DFT results

r2SCAN gives platinum dialuminide (PtAl2) [Fm-3m, #225] (CaF2-type, [100] compression, all other stresses relaxed to zero) (remark: past the first instability in r2SCAN) a distance between the Al-Al neighbours that the load stretches most (at 24% compressive strain) of 3.235 Å, a distance between the Al-Al neighbours that the load stretches most (at 26% compressive strain) of 3.257 Å, a distance between the Al-Al neighbours that the load stretches most (at 28% compressive strain) of 3.281 Å and a distance between the Al-Al neighbours that the load stretches most (at 30% compressive strain) of 3.307 Å.
r2SCAN gives scandium trialuminide (Al3Sc) [Pm-3m, #221] (L1₂ structure, superimposed hydrostatic tension of 2 GPa, (111)[11-2] shear, other stresses relaxed, stress and strain relative to the dilated cell) a distance between the Al-Al neighbours that the load stretches most (at 14% shear strain) of 3.153 Å, a distance between the Al-Al neighbours that the load stretches most (at 17.5% shear strain) of 3.223 Å, a distance between the Al-Al neighbours that the load stretches most (at 21% shear strain) of 3.292 Å, a distance between the Al-Al neighbours that the load stretches most (at 22.8% shear strain) of 3.326 Å and a distance between the Al-Al neighbours that the load stretches most (at 24.5% shear strain) of 3.358 Å.